a-InGaZnO4 at a low density of 4.75 g/cm³, O atom (neighbours Ga at 1.90 Å (which has 4 O), In at 2.02 Å (4 O), In at 2.07 Å (5 O)), defect-free quenched configuration #8, spectral broadening 1 eV, measured ZnO peak used as the energy calibration standard / r2SCAN with a full core hole (remark: not checked against measurements; a learned potential made the glass) / maximum cross-section σ_max of the 1st of 4 O K-edge absorption peaks: 0.88 Mb / peak absorption cross section at the oxygen K edge (2nd peak out of 4): 0.95 Mb / O K-edge NEXAFS cross section at the 3rd of 4 maxima: 0.49 Mb / absolute height of the 4th of 4 oxygen K-edge XAS peaks: 0.48 Mb
amorphous In-Zn-O with In:Zn = 1:2, O atom (of a hydroxyl; neighbours Zn at 2.04 Å (which has 4 O), In at 2.16 Å (6 O), Zn at 2.20 Å (5 O); H at 0.974 Å; 0.97 Å from the defect) at interstitial H (charge +1; as a hydroxyl; nearest metals Zn at 2.4 Å, Zn at 2.5 Å, Zn at 2.5 Å, In at 2.6 Å and Zn at 2.6 Å) / HSE06 ΔSCF on r2SCAN geometries (remark: a learned potential made the glass; without the cell's charged background, about 0.2 eV higher per unit of positive charge) / E_B(O 1s) − ⟨E_B(O 1s, defect-free film)⟩: 2.09 eV
coherent, periodic (111) multilayer of perovskite-phase SrTiO3 and BaZrO3, alternating 2 and 2 cation planes, zero stress, space group P1 / r2SCAN+rVV10 (remark: not checked against measurements) / average distance from Sr to its bonded neighbors: 2.810 Å / min. Sr bond length: 2.695 Å / effective CN of Sr atoms: 11.3 / maximum atomic displacement of Sr relative to its ideal position: 0.14 Å / average distance from Ba to its bonded neighbors: 2.878 Å / min. Ba bond length: 2.771 Å
antipolar orthorhombic (Pbca) HfO2 with Ho on 12.5% of the cation sites and compensating vacancies on 3.12% of the O sites, stress-free, one quasi-random Hf28Ho4O62 cell / DFT (r2SCAN) (remark: not checked against measurements) / energy referenced to the polar Pca21 structure: -3.0 meV per formula unit